Simulation summary

Within GGA-PBE, monoclinic TaMoRu3Co3 (Pm) is found to have a formation energy of -0.12 eV per atom.

SnMoS2Te2 (P3m1) was studied in MACE-MPA-0 (machine-learned potential) (remark: doubtful: it includes the strain energy of another functional's geometry), where its formation energy equals -0.19 eV per atom.

Within MACE-MPA-0 (machine-learned potential), trigonal ordered Sn0.5Ge0.5Te2 (P-3m1) (remark: doubtful: it includes the strain energy of another functional's geometry) is found to have a formation energy of -0.07 eV per atom.

Within GGA-PBE, orthorhombic Nd2Mn3Sn2Ge3 (Ibam) is found to have a formation energy of -0.33 eV per atom.

AgYSe2 (P3m1) was studied in r²SCAN (remark: doubtful: it includes the strain energy of another functional's geometry), where its formation energy equals -1.25 eV per atom.

FeMn (Pm-3m) was studied in MACE-MPA-0 (machine-learned potential), where its formation energy equals 0.05 eV per atom.

monoclinic Al4O3 (P21/m) was studied in PBE+D3(BJ), where its formation energy equals -1.88 eV per atom.

tetragonal RbLuV2O7 (P4/mmm) was studied in PBE+U, where its formation energy equals -2.67 eV per atom.

Within PET-OMat-S (machine-learned potential), WP (P63mc) is found to have a formation energy of 0.08 eV per atom.

Within GGA-PBEsol, orthorhombic GaSBr (Pmmn) (remark: doubtful: it includes the strain energy of another functional's geometry) is found to have a formation energy of -0.75 eV per atom.

Within GGA-PBE, rhombohedral InGaPAs (R3m) is found to have a formation energy of -0.27 eV per atom.

Within r²SCAN, rhombohedral RbLiTaNbO6 (R3m) is found to have a formation energy of -2.75 eV per atom.

Within GGA-PBE, orthorhombic MgZnSiO4 (I212121) (remark: doubtful: it includes the strain energy of another functional's geometry) is found to have a formation energy of -2.36 eV per atom.

Within LAK, orthorhombic Mo3ReS8 (Pmm2) (remark: doubtful: it includes the strain energy of another functional's geometry) is found to have a formation energy of -0.77 eV per atom.

TiZr2Al (R-3m) was studied in revPBE (remark: doubtful: it includes the strain energy of another functional's geometry), where its formation energy equals -0.17 eV per atom.

Within GGA-PBEsol, trigonal EuSnN2 (P3m1) is found to have a formation energy of -0.47 eV per atom.